First-principles data

| Crystal | Space group | Case | Theory | Remark | Formation enthalpy [eV] |
|---|---|---|---|---|---|
| spinel Ga2MgO4 | Fd-3m | point defect Vac_Ga^{0}, 28-atom supercell, referenced to the pure elements | PBE+D3 | doubtful: it includes the strain energy of another functional's geometry | 9.56 |
| MgCdPI | P3m1 | neutral P-on-I antisite, under -1% of biaxial strain in the (0001) plane (on the ordered crystal's own axes), 36-atom cell, from the pure elements | GGA-PBE | - | 1.30 |